Crystal & Space group & Case & Functional & Remark & Result \\
\hline
monoclinic zirconium(IV) oxide & No. 14 & C incorporated on the O sublattice (CO), on the O site with 4 Zr neighbours at a mean 2.21 Å, net spin 1 μB at charge -1 and 0 μB at charge -2 & HSE06 & one charge is never the lowest (negative U); such barriers missed their lab check, and real ones can be far lower & classical capture barrier from the configuration-coordinate curves (electron capture at charge -1) 0.68 eV; Marcus capture barrier (electron capture at charge -1) 0.66 eV \\
hafnium zirconate & No. 7 & Ag incorporated on the Hf sublattice (AgHf), net spin 1 μB at charge -2 and 0 μB at charge -3 & r²SCAN & such barriers missed their lab check, and real ones can be far lower & classical capture barrier from the configuration-coordinate curves (electron capture at charge -2) 0.49 eV; Marcus capture barrier (electron capture at charge -2) 0.49 eV \\
anatase (titanium(IV) oxide) & - & N incorporated on the O sublattice (NO), net spin 1 μB at charge +4 and 2 μB at charge +3, in a metastable form at charge +4 & HSE06 & it has rearranged away from the named sites; one charge is never the lowest (negative U); the carrier changes its orbital on the way; one vibration describes it poorly; the host also self-traps holes; from an extrapolated curve; such barriers missed their lab check, and real ones can be far lower & classical capture barrier from the configuration-coordinate curves (hole capture at charge +3) 0.00 eV; Marcus capture barrier (hole capture at charge +3) 0.05 eV \\
rocksalt magnesium monoxide & - & Mn incorporated on the Mg sublattice (MnMg), net spin 3 μB at charge +2 and 4 μB at charge +1 & DD-r2SCAN & such barriers missed their lab check, and real ones can be far lower & classical capture barrier from the configuration-coordinate curves (hole capture at charge +1) 0.09 eV; Marcus capture barrier (hole capture at charge +1) 0.04 eV \\
diamond cubic Si & Fd-3m & Au on Si's site next to interstitial vanadium (V, which isn't a vacancy), net spin 1 μB at charge +1 and 2 μB at charge 0 & DD-r2SCAN & may be a broken-symmetry spin state; from an extrapolated curve; such barriers missed their lab check, and real ones can be far lower & classical capture barrier from the configuration-coordinate curves (hole capture at charge 0) 0.34 eV \\
beta-Ga2O3 & C2/m & S on O's site next to a vacancy of Ga, on the Ga site with 4 O neighbours at a mean 1.84 Å and the O site with 3 Ga neighbours at a mean 1.87 Å, net spin 1 μB at charge 0 and 0 μB at charge -1 & HSE06 & the same atoms are lower as another defect; such barriers missed their lab check, and real ones can be far lower & classical capture barrier from the configuration-coordinate curves (electron capture at charge 0) 0.00 eV; Marcus capture barrier (electron capture at charge 0) 0.00 eV \\
wurtzite aluminium nitride & No. 186 & C incorporated on the Al sublattice (CAl), net spin 1 μB at charge 0 and 0 μB at charge -1 & HSE06 & such barriers missed their lab check, and real ones can be far lower & classical capture barrier from the configuration-coordinate curves (electron capture at charge 0) 0.00 eV; Marcus capture barrier (electron capture at charge 0) 0.00 eV; Marcus capture barrier (hole capture at charge -1) 0.91 eV \\
monoclinic hafnium(IV) oxide & - & O vacancy paired with Al incorporated on the Hf sublattice (VO–AlHf), on the O site with 3 Hf neighbours at a mean 2.08 Å, net spin 1 μB at charge 0 and 0 μB at charge -1, in a metastable form at charge -1 & r²SCAN & the host also self-traps holes; such barriers missed their lab check, and real ones can be far lower & classical capture barrier from the configuration-coordinate curves (hole capture at charge -1) 2.05 eV \\
alpha-quartz silicon(IV) oxide & - & H interstitial paired with Zr incorporated on the Si sublattice (H$_\text{i}$–Zr$_\text{Si}$), net spin 1 μB at charge 0 and 0 μB at charge -1, in a metastable form at charge 0 & DD-r2SCAN & one charge is never the lowest (negative U); one vibration describes it poorly; such barriers missed their lab check, and real ones can be far lower & classical capture barrier from the configuration-coordinate curves (electron capture at charge 0) 0.76 eV; Marcus capture barrier (electron capture at charge 0) 0.35 eV; Marcus capture barrier (hole capture at charge -1) 0.82 eV \\
bixbyite In2O3 & Ia-3 & F on O's site next to a vacancy of In, on the In site with 6 O neighbours at a mean 2.19 Å, net spin 1 μB at charge +1 and 0 μB at charge 0 & r²SCAN & one charge is never the lowest (negative U); a lower electronic state was found; such barriers missed their lab check, and real ones can be far lower & classical capture barrier from the configuration-coordinate curves (electron capture at charge +1) 0.09 eV; Marcus capture barrier (electron capture at charge +1) 0.05 eV \\
β-trisilicon tetranitride & No. 176 & N vacancy paired with C incorporated on the Si sublattice (VN–CSi), on the N site with 3 Si neighbours at a mean 1.74 Å, net spin 0 μB at charge -1 and 1 μB at charge -2, in a metastable form at charge -2 & HSE06 & such barriers missed their lab check, and real ones can be far lower & classical capture barrier from the configuration-coordinate curves (electron capture at charge -1) 0.09 eV; Marcus capture barrier (electron capture at charge -1) 0.09 eV \\
wurtzite gallium mononitride & - & Ga vacancy paired with Ge incorporated on the Ga sublattice (VGa–GeGa), net spin 1 μB at charge -1 and 0 μB at charge -2 & DD-r2SCAN & from an extrapolated curve; such barriers missed their lab check, and real ones can be far lower & classical capture barrier from the configuration-coordinate curves (hole capture at charge -2) 1.29 eV \\
diamond-cubic Ge & Fd-3m & vacancy of Ge next to a vacancy of Ge, net spin 1 μB at charge -1 and 2 μB at charge -2 & DD-r2SCAN & the spin is unsure; a lower electronic state was found; less sure for a partly filled level; depends on the cell's size; from an extrapolated curve; such barriers missed their lab check, and real ones can be far lower & classical capture barrier from the configuration-coordinate curves (electron capture at charge -1) 2.11 eV \\
4H-carborundum & - & Zn incorporated on the Si sublattice (ZnSi), on the hexagonal site of Si, net spin 3 μB at charge +1 and 2 μB at charge 0 & r²SCAN & the spin is unsure; one charge would lose its carrier to a band; the carrier changes its orbital on the way; such barriers missed their lab check, and real ones can be far lower & classical capture barrier from the configuration-coordinate curves (hole capture at charge 0) 0.06 eV; Marcus capture barrier (hole capture at charge 0) 0.06 eV \\
rutile SnO2 & P42/mnm & C on O's site, net spin 0 μB at charge +4 and 1 μB at charge +3, in a metastable form at charge +3 & HSE06 & it has rearranged away from the named sites; one charge is never the lowest (negative U); the same atoms are lower as another defect; an unsure charge correction; from an extrapolated curve; such barriers missed their lab check, and real ones can be far lower & classical capture barrier from the configuration-coordinate curves (electron capture at charge +4) 0.02 eV; Marcus capture barrier (electron capture at charge +4) 0.03 eV; Marcus capture barrier (hole capture at charge +3) 0.68 eV \\
tetragonal strontium titanium trioxide & No. 140 & Cu incorporated on the Ti sublattice (CuTi), net spin 0 μB at charge +1 and 1 μB at charge 0 & HISS & a lower electronic state was found; depends on the cell's size; may include a distortion of the host itself; such barriers missed their lab check, and real ones can be far lower & classical capture barrier from the configuration-coordinate curves (electron capture at charge +1) 0.51 eV; Marcus capture barrier (electron capture at charge +1) 0.57 eV; classical capture barrier from the configuration-coordinate curves (hole capture at charge 0) 0.06 eV; Marcus capture barrier (hole capture at charge 0) 0.07 eV \\
hexagonal La2O3 & P-3m1 & vanadium (V, which isn't a vacancy) on La's site, net spin 1 μB at charge +1 and 2 μB at charge 0 & HSE06 & the host also self-traps holes; from an extrapolated curve; such barriers missed their lab check, and real ones can be far lower & classical capture barrier from the configuration-coordinate curves (hole capture at charge 0) 0.47 eV \\
cubic yttrium sesquioxide & No. 206 & vanadium incorporated on the Y sublattice, on the Y site with 6 O neighbours at a mean 2.28 Å, net spin 1 μB at charge +1 and 2 μB at charge 0 & DD-r2SCAN & a real capture probably passes through an excited state; the carrier changes its orbital on the way; the host also self-traps holes; from an extrapolated curve; such barriers missed their lab check, and real ones can be far lower & classical capture barrier from the configuration-coordinate curves (hole capture at charge 0) 0.53 eV \\
bromellite (beryllium monoxide) & - & B incorporated on the Be sublattice (BBe), net spin 0 μB at charge -1 and 1 μB at charge -2 & r²SCAN & it has rearranged away from the named sites; one charge is never the lowest (negative U); such barriers missed their lab check, and real ones can be far lower & classical capture barrier from the configuration-coordinate curves (electron capture at charge -1) 0.70 eV \\